Simulation summary

r²SCAN gives Ga₃AlBi₃As (Pm) (remark: without LO-TO splitting) a highest phonon wavenumber at q = 0 (without LO–TO splitting) of 315 cm^-1. DFT-LDA gives MgScGe2 (P4/mmm) a formation energy from the elements of -0.51 eV atom⁻¹. r²SCAN gives Mg3ZnO4 (Pmmm) (+1.2% biaxial strain in the (001) plane) an average volume per atom of 9.5 Å³ per atom. SG4 gives La₄SnSe₃ (I4/mmm) (-0.8% uniaxial deformation along [100]) a computed band gap of 0.00 eV. TASK gives Tl₄H₂SeSBr₂ (Pm) a computed band gap of 3.13 eV. GGA-PBEsol gives Zr₂VIn₃ (R3̄m) an average volume per atom of 20.2 Å³ per atom. HSE predicts that CsRbMg2P2 (P4mm) has a computed band gap of 2.25 eV. r²SCAN predicts that BaBO₃ (P1) (at a pressure of 4.5 GPa) has a static dielectric constant of 8.1.